bcc Fe (Im-3m) | SevenNet-0 (machine-learned potential) | G_Hill 55.55 GPa | modulus of elasticity (Hill average) 139.6 GPa | elastic stiffness coefficient c11 120.8 GPa | elastic stiffness coefficient c12 83.14 GPa | elastic stiffness coefficient c44 110.1 GPa; vs lab value: shear modulus = 81.6 GPa (bcc), Young's modulus = 200 GPa (bcc, average), C11 = 241 GPa (α, 298 K), C12 = 134.7 GPa (α, single crystal), C44 = 118 GPa (single crystal, 300 K)
In3P2As (Cm) | MACE-MPA-0 (machine-learned potential) | G_Hill 26.34 GPa | modulus of elasticity (Hill average) 69.13 GPa | Poisson's ratio (Voigt–Reuss–Hill average) 0.312 | calculated Vickers hardness (empirical relation) 3.977 GPa | longitudinal wave velocity of the polycrystalline aggregate 4.470 km s⁻¹ | shear sound speed (polycrystalline) 2.335 km s⁻¹
InGaAl2P4 (P3m1) | SevenNet-l3i5 (machine-learned potential) | G_Hill 36.54 GPa | modulus of elasticity (Hill average) 93.31 GPa | elastic stiffness coefficient c11 120.9 GPa | elastic stiffness coefficient c12 45.47 GPa | elastic stiffness coefficient c13 36.97 GPa | elastic stiffness coefficient c33 148.3 GPa
ordered GaTe0.5Se0.5 (Cm) | PET-OMat-S+D3(BJ) (machine-learned potential) | G_Hill 16.93 GPa | modulus of elasticity (Hill average) 42.00 GPa